Q: What does HSE12s give for C10H10Cl2CdN6O2 (space group P-1) (under 3 GPa pressure)?
A: The calculated band gap is 3.69 eV.

Task: estimate the DFT (PBEsol) result for Pb2SnSTe2 (space group I4/mmm) (under 3 GPa pressure).
Answer: calculated band gap 0.00 eV